Computed values

## WMo2Se4Te2, substitutional S impurity at the Se site (site 2 of 4) in a sheet, 1 of 12 replaced
MS0 results
remark: doubtful
electron affinity: 4.15 eV

## Mn2Fe3Co2, (110) film, about 11 Å thick (on the ordered crystal's own axes)
WC results
work function: 4.48 eV

## MgNi2Cu3 (space group R-3m), (0001) surface, 12.5 Å film
BEEF-vdW results
remark: doubtful: it includes the strain energy of another functional's geometry
specific surface energy: 1.10 J/m2

## Ti3Pt (space group Pm-3n), Nb substituting for Ti, 1 in 24
DFT-r2SCAN results
substitution energy E_sub: 0.09 eV

## Pb8S5SeTe2 (space group P2/m), neutral Te-on-S antisite (site 3 of 3), 32-atom cell, from the pure elements
PET-OMAD-S (machine-learned potential) results
defect formation enthalpy ΔHf: 0.33 eV

## monoclinic CsInBr2 (space group C2/c, No. 15), neutral Br-site vacancy, simulation box of 32 atoms
DFT-r2SCAN results
total magnetization of the cell: 1 μ_B
maximum local spin moment: 0.161 μ_B

## Sc3Ir2In3 (space group P-62m)
DFT (LDA) results
electronic density of states near the Fermi level (within about 0.4 eV): 0.618 states/eV per atom

## monoclinic Mn2TiS4 (space group Cm, No. 8), (010) slab, slab thickness = 6.4 Å
DFT-PBEsol results
electronic density of states near the Fermi level (within about 0.2 eV): 0.509 states/eV per atom
degree of spin polarisation around EF: -15.49 %
maximum local spin moment: 3.177 μ_B

## orthorhombic ordered K0.5Li0.5CuBr2 (space group I222, No. 23), substitutional Zn impurity at the Li site, 1 of 4 replaced
DFT-HSE06 results
remark: doubtful: it includes the strain energy of another functional's geometry
substitution energy E_sub: 3.72 eV

## hexagonal Ti3Co2Au3 (space group P-62m, No. 189), (10-10) slab, slab thickness = 17.6 Å
HSEsol results
remark: doubtful: it includes the strain energy of another functional's geometry
specific surface energy: 2.76 J/m2

## HfZr3Sb2As2 (space group P3m1), neutral O interstitial, 32-atom cell, from the pure elements
DFT-HSE06 results
remark: doubtful: it includes the strain energy of another functional's geometry
defect formation enthalpy ΔHf: -1.63 eV

## hexagonal K6AsBi (space group P-6m2, No. 187), (11-20) slab, slab thickness = 14.9 Å
WC results
IP: 1.88 eV

## Ag2Cu2TeO6 (space group C2/m), (010) surface, 13.2 Å film
HSEsol results
remark: not the ground state
total magnetic moment per atom: 0.18 μB/atom

## orthorhombic EuAg2Si2 (space group Fmmm, No. 69)
DFT-PBEsol results
electronic density of states near the Fermi level (within about 0.4 eV): 1.581 states/eV per atom
degree of spin polarisation around EF: 82.80 %
maximum local spin moment: 6.453 μ_B

## cubic TaZn7 (space group Fm-3m, No. 225), neutral Zn-site vacancy (next to 2 Ta and 10 Zn), 32-atom simulation cell, Ta-rich chemical potentials
DFT-PBEsol results
remark: doubtful
defect formation enthalpy ΔHf: 0.30 eV

## AsTe2, (0001) slab, thickness ~11 Å, S replacing the outermost Te atoms
r2SCAN-L results
remark: doubtful
electronic density of states near the Fermi level (within about 0.2 eV): 0.671 states/eV per atom

## orthorhombic Ta2NbN3 (space group Amm2, No. 38)
DFT-r2SCAN results
a: 2.885 Å
cell length b: 2.945 Å
c-axis length: 15.30 Å

## rock-salt CaSe (space group Fm-3m, No. 225)
DFT-PBEsol results
largest normal-mode wavenumber at the simulation cell's Brillouin-zone center: 198.9 1/cm

## monoclinic ordered Zr0.5Ti0.5MoC2 (space group C2/m, No. 12)
PET-OMat-S (machine-learned potential) results
lowest optical phonon frequency at Γ (imaginary shown as negative): 115.7 1/cm

## monoclinic K2CaSnO4 (space group P2/m, No. 10), neutral Ca on the Sn site, simulation box of 32 atoms
DFT (LDA) results
total magnetization of the cell: 1.999 μ_B
maximum local spin moment: 0.307 μ_B

## IrCo2Ni (space group I-4m2), neutral Co vacancy (site 1 of 2), 32-atom cell, from the pure elements
DFT-PBEsol results
defect formation enthalpy ΔHf: 1.88 eV

## rhombohedral Y3C2 (space group R-3m, No. 166), (11-20) slab, slab thickness = 5.4 Å
r2SCAN+SOC results
work function: 2.85 eV

## tetragonal Hf2Pt9Sb (space group P4/mmm, No. 123), neutral Pt-site vacancy (site 2 of 4), simulation box of 24 atoms
DFT (LDA) results
electronic density of states near the Fermi level (within about 0.4 eV): 0.423 states/eV per atom

## trigonal YCr2O6 (space group P-31m, No. 162), (11-20) slab, slab thickness = 9.8 Å
HSE12s results
total magnetic moment per atom: 0.33 μB/atom